Computed values

## Pb4SnS4Se (space group R-3m), -2% biaxial strain in the (0001) plane
vdW-DF-cx results
volume: 25.5 Å³ per atom

## cubic tetranickel nitride, +2.4% equibiaxial strain in (001), other strain components zero
r2SCAN meta-GGA results
lowest optical phonon at the zone centre (negative if imaginary): 137.6 cm⁻¹

## Y2ScInN4 (space group No. 65), at 4 GPa
DFT (PBEsol) results
lowest optical phonon at the zone centre (negative if imaginary): 95.83 cm⁻¹

## ordered ZnTe0.2Se0.8 (space group No. 71)
DFT (PBEsol) results
remark: without LO-TO splitting
highest zone-center phonon frequency: 181 cm⁻¹

## CsAlSi (space group No. 187)
optB88-vdW results
formation energy: -0.20 eV per atom

## Ag4C2S5O (space group No. 1)
HSE06 hybrid DFT results
computed band gap: 1.47 eV

## ZrAs2O6F2 (space group P-3m1)
G0W0+BSE results
binding energy of the lowest direct exciton: 1.305 eV
energy of the lowest bright exciton: 6.629 eV
refractive index at 589 nm with excitons: 1.690

## Sc4HfAg (space group No. 123)
HISS results
computed band gap: 0.00 eV

## MgSn4Se5 (space group R-3m)
r2SCAN+SOC results
density of states within about 0.2 eV of the Fermi level: 0.025 states/eV per atom

## Sr4CdS5 (space group I4/mmm)
DFT (PBEsol) results
lowest optical phonon at the zone centre (negative if imaginary): -81.09 cm⁻¹
mean electronic relative permittivity: 5.748
long-wavelength refractive index (mean over directions): 2.397
birefringence (extraordinary less ordinary index): -0.038

## Hg4Zn2S3Se3 (space group No. 156), -1.5% (0001) biaxial strain
r2SCAN meta-GGA results
lattice constant a: 4.069 Å
lattice constant c: 20.90 Å
density: 7.015 g/cm³
mean distance to the nearest neighbour: 2.488 Å
shortest distance from S to its first shell of neighbours: 2.315 Å
longest distance from S to its first shell of neighbours: 2.555 Å

## Ca3Mg2Cu2As4 (space group No. 164)
PET-OMat-S+D3(BJ) (machine-learned potential) results
formation energy: -0.87 eV per atom

## rock-salt ScSe (space group Fm-3m), +1.5% biaxial strain in the (110) plane, other dimensions held
DFT-LDA results
lowest optical phonon at the zone centre (negative if imaginary): 234.2 cm⁻¹

## Zn2AlBiO6 (space group No. 146), -3% (11-20) biaxial strain
DFT-LDA results
computed smallest direct gap: 0.948 eV

## ScSeO (space group No. 64)
HISS results
remark: doubtful
computed band gap: 0.76 eV

## Y2CuIn (space group No. 225)
MS0 results
formation energy: -0.42 eV per atom